{"formula": "Au", "sg": "Fm-3m, No. 225", "case": "Au vacancy at the (111) coherent twin boundary, vs. its position in the bulk host", "xc": "r2SCAN (VASP)", "remark": "not checked against measurements", "segregation energy in a hexagonally stacked layer 0.0 Å from the fault centre [eV]": 0.037, "E_seg (cubic stacking, 2.4 Å from the fault midplane) [eV]": 0.019, "E_seg (cubic stacking, 4.8 Å from the fault midplane) [eV]": 0.004}
{"formula": "Cu", "sg": "Fm-3m, No. 225", "case": "Pt impurity on the (111) surface, 12.4 Å terraces separated by type-A steps on unreconstructed (557), one Pt for every 7.6 Å of step, taking Pt embedded at a topmost-layer Cu site in the terrace center as the reference", "xc": "r2SCAN+rVV10 on rescaled PBEsol geometries", "remark": "not checked against measurements", "site energy of the solute embedded in the step edge in place of one copper atom [eV]": 0.27, "site energy for substitution of a top-layer Cu atom at the foot of the step [eV]": -0.05, "energy of the adatom site at the step, with the extra Cu atom at its bulk chemical potential [eV]": 0.84, "site energy as a terrace adatom (extra Cu atom referenced to the bulk) [eV]": 1.96}
{"formula": "Ge", "sg": "P6_3/mmc, No. 194", "case": "O-on-Ge substitutional defect at the (0001)-plane I3 (T2) SF, charge q = 0, vs. the same site in the bulk crystal", "xc": "PBEsol on rescaled r2SCAN geometries (VASP)", "remark": "not checked against measurements", "segregation energy in a hexagonally stacked layer 1.2 Å from the fault centre [eV]": 0.084, "E_seg (cubic stacking, 2.1 Å from the fault midplane) [eV]": 0.089, "E_seg (cubic stacking, 4.5 Å from the fault midplane) [eV]": 0.074}
{"formula": "Si", "sg": "Fd-3m, No. 227", "case": "substitutional O on the Si site at the (111) extrinsic stacking fault, charge q = 0, vs. the same site in the bulk crystal", "xc": "r2SCAN (VASP)", "remark": "not checked against measurements", "E_seg (cubic stacking, 1.2 Å from the fault midplane) [eV]": -0.002, "segregation energy in a hexagonally stacked layer 2.0 Å from the fault centre [eV]": 0.037, "segregation energy in a hexagonally stacked layer 4.3 Å from the fault centre [eV]": 0.039, "E_seg (cubic stacking, 5.1 Å from the fault midplane) [eV]": -0.033, "E_seg (cubic stacking, 13.8 Å from the fault midplane) [eV]": 0.001}
{"formula": "AlN", "sg": "F-43m, No. 216", "case": "Ca substituting for Al at an intrinsic stacking fault (ISF) on (111), charge state -1, relative to its bulk site on the lower-energy side of the polar fault", "xc": "HSE06 on r2SCAN geometries (VASP)", "remark": "not checked against measurements; uncertain by about 0.02 eV from the potential step across the fault", "relative energy of the site with local hexagonal stacking 0.3 Å from the fault midplane on the cation-face side [eV]": 0.195, "relative energy of the site in a hexagonally stacked layer 2.2 Å from the fault centre towards the anion-terminated face [eV]": 0.055, "relative energy of the site in a cubic-stacked layer 4.7 Å from the fault centre towards the anion-terminated face [eV]": -0.083}
{"formula": "Rh", "sg": "Fm-3m, No. 225", "case": "Ru impurity on the (111) surface, referenced to ruthenium replacing a surface-layer rhodium atom in the middle of the terrace, one solute per 8.0 Å of step, on unreconstructed vicinal (332) with terraces of width 12.3 Å and close-packed B steps exposing triangular microfacets", "xc": "RPBE on rescaled PBEsol geometries", "remark": "not checked against measurements; relaxed with another moment than this method's", "site energy of the solute embedded in the step edge in place of one rhodium atom [eV]": 0.12, "site energy for substitution of a top-layer Rh atom at the foot of the step [eV]": -0.24, "energy of the adatom site at the step, with the extra Rh atom at its bulk chemical potential [eV]": 0.80, "site energy as a terrace adatom (extra Rh atom referenced to the bulk) [eV]": 1.61}
{"formula": "Al3Sc", "sg": "Pm-3m, No. 221", "case": "Ge replacing Al at the coherent twin interface with (111) twin plane, twinned by reflection, its bulk site taken as zero", "xc": "RPBE on rescaled r2SCAN geometries (VASP)", "remark": "not checked against measurements", "site energy ΔE with a coordination shell of 8 Al and 4 Sc, 0.0 Å from the central plane of the planar defect [eV]": -0.091, "site energy ΔE with a coordination shell of 8 Al and 4 Sc, 2.3 Å from the central plane of the planar defect [eV]": 0.030}
{"formula": "GaAs", "sg": "F-43m, No. 216", "case": "Mn replacing Ga at the coherent twin interface with (111) twin plane, rotational twin, -1 charge state, energy zero at its bulk site on the lower-energy side of the polar interface", "xc": "PBEsol on rescaled r2SCAN geometries (VASP)", "remark": "not checked against measurements; uncertain by about 0.005 eV from the potential step across the fault", "relative energy of the site in a hexagonally stacked layer 1.2 Å from the fault centre towards the anion-terminated face [eV]": -0.015, "E_site at d = 2.0 Å from the fault center (cation-face side, cubic layer) [eV]": 0.006}
{"formula": "AlP", "sg": "F-43m", "case": "O on P's site at the intrinsic stacking fault on (111), charge +1, relative to its site in the bulk on the polar fault's lower-energy side", "xc": "PBEsol on rescaled r2SCAN geometries (VASP)", "remark": "not checked against measurements; uncertain by about 0.005 eV from the potential step across the fault", "relative energy of the site in a hexagonally stacked layer 0.4 Å from the fault centre towards the anion-terminated face [eV]": 0.011, "relative energy of the site with local hexagonal stacking 2.8 Å from the fault midplane on the cation-face side [eV]": -0.032}